1. non-crystalline SiO2 with 4.1 surface OH per nm², reaction O-Si(nPr)(OMe)2* + H2O → O-Si(nPr)(OH)(OMe)* + MeOH (co-reactant's ligand exchange; following O-H* + Si(nPr)(OMe)3 → O-Si(nPr)(OMe)2* + MeOH; the grafted Si is bonded to one O of the surface), 1.45 nm² cell: ωB97M-V//r2SCAN+rVV10 with a CCSD(T) cluster correction (remark: r2SCAN+rVV10 missed its lab check on barriers; one patch of a glass that a learned potential made) Ea from the adsorbed state 1.12 eV, transition-state energy relative to the separated reactants 0.79 eV, reverse barrier from the adsorbed products 0.93 eV, energetic span δE, max(Ej − Ei) with state j after state i, desorption included 1.12 eV
2. Cl-terminated Si(001)-(2×1), reaction Ge2H6(g) + Cl* → GeH3* + GeH3Cl(g) (exchange with a surface group; the two bonds swap partners) at a surface Ge atom next to Ge, 2.36 nm² cell: rev-vdW-DF2//r2SCAN+rVV10 (remark: not checked against measurements) Ea from the adsorbed state 1.98 eV, transition-state energy relative to the separated reactants 1.76 eV, reverse barrier from the adsorbed products 1.91 eV
3. Si(111), with one H on each top Si atom, etch step (*Si)Si(OH)3 + H2O(g) + NH3(g) → *SiH + NH3(g) + Si(OH)4(g) (H2O breaking the last Si-Si back bond, with NH3 as the proton's relay; once the site has reacted with 2 H2O), 1.15 nm² cell: r2SCAN+rVV10 (remark: this method missed its lab check on barriers; a higher saddle may lie on the way) Ea (from the adsorbed state) 0.85 eV, transition-state energy relative to the separated reactants -0.23 eV
4. clean (110) surface of molybdenum, reaction [C4H9O3P]H* + MoOCl4 → [C4H9O3P]MoOCl3* + HCl at a full inhibitor layer of butylphosphonic acid (bound by BuPO3H2 → PC4H10O3* + ½ H2; 5.9 per nm²), less one molecule per cell,, 1.54 nm² cell: optB88-vdW//r2SCAN+rVV10 (remark: not checked against measurements; from a constrained structure, not a true saddle; its electronic state is in doubt; the adsorbed precursor is ionized, so this holds only at about one per cell; the reference layer relaxed to a lower form) activation barrier relative to the adsorbed state 3.44 eV